Calculated properties

Within r²SCAN-D4//PBE0-D3(BJ), the gas-phase reaction VCl3(SH) → VCl3 + SH (remark: not checked against measurements) is found to have a BDE at 298 K of 257.0 kJ/mol.
Within PBE0-D3(BJ), the gas-phase reaction ZnMeEt → ZnEt + Me (remark: the same calculation in ωB97M-V missed its lab check) is found to have a BDE at 298 K of 291.1 kJ/mol and a ΔrS(298 K, 1 bar) of 146 J/(mol K).
Within ωB97M-V//PBE0-D3(BJ), the gas-phase reaction BMe2(OiPr) → BMe2 + OiPr (remark: not checked against measurements) is found to have a BDE at 298 K of 578.1 kJ/mol, a ΔrG (298 K, 1 bar) of 522 kJ/mol, a ΔrG (500 K, 1 bar) of 482 kJ/mol and a ΔrG (700 K, 1 bar) of 442 kJ/mol.
the gas-phase reaction BF3(NH2Me) → BF3 + MeNH2 was studied in PBE0-D3(BJ) (remark: this method missed its lab check), where its BDE at 298 K equals 108.5 kJ/mol and its ΔrS(298 K, 1 bar) equals 160 J/(mol K).